Calculated properties

Task: estimate the G₀W₀@r²SCAN, before the exciton result for Ti₃Sc₂O₉ in C2/m.
Answer: calculated G0W0 band gap without excitonic effects 3.18 eV